- regular O atom near the a-HfO₂/a-In₂O₃ interface, 3.0 Å into the amorphous HfO2 from interface 2, total charge +1, reaction: O-H → H on another O, sought towards the channel's middle: r²SCAN + transition-state theory with a kT/h prefactor (remark: one path at one site in one model; not checked against measurements) log10 of the ZPE-corrected forward rate constant in s⁻¹ at 125 °C 9.2, log10 of the ZPE-corrected forward rate constant in s⁻¹ at 400 °C 10.9, log10 kr (s⁻¹, ZPE-corrected, T = 125 °C) 10.6, log10 kr (s⁻¹, ZPE-corrected, T = 400 °C) 11.8
- gas-phase dissociative electron attachment e⁻ + ZnHPh → ZnH + Ph⁻: r²SCAN-D4//ωB97X-D3(BJ) (remark: not checked against measurements) thermodynamic threshold (T = 0 K) 2.41 eV
- bare Ru(0001), reaction Et* + H* → C2H6 (ligand's removal by adsorbed hydrogen; following C2H6 → Et* + H*), 1.01 nm² cell: r²SCAN+rVV10 qB(reacting C, TS) -0.16 e, qB(reacting H, TS) -0.06 e
- a-In-Zn-O (cation ratio In:Zn = 2:1), O atom (bonded to 1 In and 3 Zn; 3.72 Å from the defect) at interstitial H (charge +1; as a hydroxyl; nearest metals Zn at 2.3 Å, In at 2.6 Å, In at 2.6 Å, Zn at 2.6 Å and In at 2.9 Å): LAK on r²SCAN geometries (remark: such values missed their lab check; a learned potential made the glass) C_Q(¹⁷O) 1.82 MHz
- gaseous SrH, name: strontium monohydride: ωB97X-D3(BJ) zero-point vibrational energy (ZPVE) 0.075 eV, harmonic frequency ωe 1207 cm-1
- Al₂O₃ (amorphous, bare surface), reaction [C4H12NSi]* + Hf(NMe2)4 → NMe2* + [C4H12NSi]Hf(NMe2)3* (Hf(NMe2)4 = tetrakis(dimethylamido)hafnium) at a full inhibitor layer of (dimethylamino)trimethylsilane (bound by SiMe3(NMe2) → SiC4H12N* + CH3*; 0.9 per nm²), simulation cell cross-section 1.11 nm²: r²SCAN+rVV10 (remark: an unconfirmed saddle; one patch of a glass that a learned potential made) reacting Hf-N distance at the transition state (shorter of two) 2.10 Å, longer forming-or-breaking Hf-N distance at the TS 4.30 Å, reacting N-Al distance at the transition state (shorter of two) 2.24 Å, longer forming-or-breaking N-Al distance at the TS 3.15 Å
- thiophene adsorbed on bare NiAl(110), molecular adsorbate, areal density 1.08 nm⁻²: rev-vdW-DF2 (remark: the same calculation in r2SCAN+rVV10 missed its lab check) adsorption energy (negative if bound) -0.62 eV
- an isolated pair of neutral Mo and Bi atoms, lowest electronic state found, classical scattering by the repulsive part of the potential, by centre-of-mass energy: scalar-relativistic r²SCAN (remark: not checked against measurements) momentum transfer cross-section σmt at a collision energy of 100 eV 5.93 Å², momentum transfer cross-section σmt at a collision energy of 300 eV 3.75 Å², momentum transfer cross-section σmt at a collision energy of 1000 eV 2.12 Å², momentum transfer cross-section σmt at a collision energy of 3000 eV 1.18 Å²